First-principles data

We ran r2SCAN on a (010)-oriented surface of LaTl5Te4 [C2/m, #12] (t_film = 9.2 Å) and found that its EA is 3.12 eV.
When a (100)-oriented surface of Cd4HgS3Se2 [Imm2, #44] (t_film = 8.4 Å) is calculated with HSEsol, the EA is 4.26 eV.
When a sheet of InSb5Se4Te5 [Cm] (2 layers) is calculated with r²SCAN+D3(BJ) (remark: doubtful), the EA is 4.34 eV.
We ran vdW-DF-C09 on a (100)-oriented surface of RbLiSe [P4/nmm, #129] (t_film = 6.8 Å) and found that its EA is 1.89 eV.
When a neutral vacant zirconium site (VZr) in a sheet of ZrBrCl (supercell of 36 atoms) is calculated with HISS (remark: doubtful), the EA is 3.94 eV.
We ran PBEsol on a (100)-oriented surface of RbK2NbO4 [I-42m, #121] (t_film = 8.9 Å) and found that its EA is 2.63 eV.
When Sb substituting for Te in a sheet of Mo2SSe2Te (12.5% Sb) is calculated with HSE06 (remark: doubtful), the EA is 5.03 eV.
When the (010) surface of SrAuSbTe3 [P21/m] (8.8 Å film) is calculated with HSE12, the EA is 3.50 eV.
When a two-dimensional crystal of PdSeO3 [C2/m, #12] (3 layers thick) is calculated with optB86b-vdW, the EA is 4.67 eV.
When Fe substituting for Mo in a sheet of ZnMoF6 (1 in 4) is calculated with HISS, the EA is 8.11 eV.
We ran HSE06 on a sheet of CdSn7O8 [Pmm2] (1 layer) (remark: doubtful) and found that its EA is 3.60 eV.
When a (11-20)-oriented surface of ScPbIO6 [P312, #149] (t_film = 10.7 Å) is calculated with PBEsol, the EA is 5.20 eV.
When a (010)-oriented surface of Ga2AlAsTe3 [Cm, #8] (t_film = 10.2 Å) is calculated with MS0, the EA is 4.10 eV.
We ran PBEsol on a (11-20)-oriented surface of Pb4SnS4Te [R3m, #160] (t_film = 6.3 Å) (remark: doubtful: the cells may differ in a second way, such as a distortion that only some of them made, so their differences needn't come from the stated change) and found that its EA is 3.99 eV.
When a (010)-oriented surface of Ga4NP2As [Cm, #8] (t_film = 3.7 Å) is calculated with LDA, the EA is 3.68 eV.
When the (11-20) surface of LiBaP [P-6m2] (13.1 Å film) is calculated with PBEsol, the EA is 2.15 eV.